At the harmonic phonons (r2SCAN+U, with PBEsol+U's Born charges) level, K2Cu3Ge5O14 in P-1 shows a lowest optical phonon frequency at Γ from r2SCAN+U (negative if imaginary) of 68 1/cm, a highest Γ-point phonon frequency without LO-TO splitting (r2SCAN+U) of 898 1/cm, a min ωph(q) over cell-doubling q (r2SCAN+U, < 0 if imaginary) of 31 1/cm, a lowest phonon frequency ω_min in r2SCAN+U (negative if imaginary, otherwise set to 0) of 0 1/cm, a maximum phonon frequency (r2SCAN+U) of 927 1/cm and a r²SCAN+U mean phonon frequency ⟨ω⟩ of 372 1/cm. At the r2SCAN+U, harmonic level, W3TeO12 in P1 shows a lowest optical phonon frequency at Γ from r2SCAN+U (negative if imaginary) of 66 1/cm, a highest Γ-point phonon frequency without LO-TO splitting (r2SCAN+U) of 1061 1/cm, a min ωph(q) over cell-doubling q (r2SCAN+U, < 0 if imaginary) of 50 1/cm, a lowest phonon frequency ω_min in r2SCAN+U (negative if imaginary, otherwise set to 0) of 0 1/cm, a maximum phonon frequency (r2SCAN+U) of 1062 1/cm and a r²SCAN+U mean phonon frequency ⟨ω⟩ of 406 1/cm. According to harmonic phonons (r2SCAN+U, with PBEsol+U's Born charges), MgNi4O8 in R-3m has a lowest optical phonon frequency at Γ from r2SCAN+U (negative if imaginary) of 182 1/cm, a highest Γ-point phonon frequency without LO-TO splitting (r2SCAN+U) of 661 1/cm, a min ωph(q) over cell-doubling q (r2SCAN+U, < 0 if imaginary) of 67 1/cm, a lowest phonon frequency ω_min in r2SCAN+U (negative if imaginary, otherwise set to 0) of 0 1/cm, a maximum phonon frequency (r2SCAN+U) of 683 1/cm and a r²SCAN+U mean phonon frequency ⟨ω⟩ of 442 1/cm.